Calculated properties

| Crystal | Space group | System | Functional | Remark | Result |
|---|---|---|---|---|---|
| vanadium disilicide | P6₂22 | stoichiometric composition | PBEsol + transition-state theory with r2SCAN vibrations | the same calculation in r2SCAN missed its lab check on diffusion in compounds; leaves out a mechanism that could be faster; a lower path may exist | Arrhenius activation energy of the c-axis mass-transport diffusion coefficient of complete formula units (not a tracer coefficient) at 300 °C 6.91 eV; base-10 logarithm of the formula-unit diffusion coefficient for net, non-tracer transport parallel to c, in cm²/s, at 100 °C -90.9; base-10 logarithm of the formula-unit diffusion coefficient for net, non-tracer transport parallel to c, in cm²/s, at 300 °C -58.4; base-10 logarithm of the formula-unit diffusion coefficient for net, non-tracer transport parallel to c, in cm²/s, at 400 °C -49.3 |
| titanium monosilicide | Pnma | stoichiometric composition | PBEsol + transition-state theory with r2SCAN vibrations | the same calculation in r2SCAN missed its lab check on diffusion in compounds; leaves out a mechanism that could be faster; a lower path may exist | Ea of the formula-unit net-transport diffusivity (not tracer) at 300 °C, ∥ b 5.21 eV; log10 of the mass-transport (not tracer) diffusion coefficient of whole formula units in cm²/s at 100 °C along the b axis -70.1; log10 of the mass-transport (not tracer) diffusion coefficient of whole formula units in cm²/s at 300 °C along the b axis -45.5; log10 of the mass-transport (not tracer) diffusion coefficient of whole formula units in cm²/s at 400 °C along the b axis -38.7 |